First-principles data

crystal  symmetry  theory  result
YFe2Co  R-3m  DFT (r2SCAN)  plasma frequency 3.14 eV; rms Fermi velocity 3.57 ×10⁵ m/s; resistivity times mean free path 19.8 ×10⁻¹⁶ Ω m²; lowest plasma frequency 2.89 eV; highest plasma frequency 3.26 eV; resistivity times mean free path along best axis 18.1 ×10⁻¹⁶ Ω m²
PdPtSe2  #115  DFT (r2SCAN)  states at the Fermi level per eV per atom of its element (Pd 4d) 0.12; states at the Fermi level per eV per atom of its element (Pt 5d) 0.13; states at the Fermi level per eV per atom of its element (Se 4p) 0.10
Sr2VO4  #33  r²SCAN+U  elastic constant (C11) 135 GPa; elastic constant (C12) 28.3 GPa; elastic constant (C13) 51.6 GPa; elastic constant (C22) 121 GPa; elastic constant (C23) 64.4 GPa; elastic constant (C33) 168 GPa
Sc4Pt2AgZn  #166  DFT (r2SCAN)  elastic constant (C11) 182 GPa; elastic constant (C12) 90.7 GPa; elastic constant (C13) 82.6 GPa; elastic constant (C33) 188 GPa; elastic constant (C44) 38.4 GPa; elastic constant (C14) -10.9 GPa